Simulation summary

| Formula | Space group | Case | Theory | Largest spin moment on one atom [μB] |
|---|---|---|---|---|
| Na4RuIrO6 | C2 | at 6 GPa | r2SCAN+rVV10 | 1.667 |
| orthorhombic rubidium cobalt fluoride RbCoF4 | Amm2 | - | r2SCAN meta-GGA | 3.230 |